Simulation summary

Compound & Symmetry & Functional & Remark & Ratio of bulk to shear moduli (K/G) & Longitudinal acoustic velocity [km/s] & Transverse sound velocity [km/s] & Average speed of sound [km/s] & Debye temperature (ΘD) [K] & Amorphous limit of the lattice thermal conductivity [W m-1 K-1] \\
\hline
ordered BaSn2.5Ge0.5 & I4mm & DFT (r2SCAN) & metallic, and in good metals electrons carry most of the heat & 2.37 & 2.97 & 1.54 & 1.72 & 161 & 0.33 \\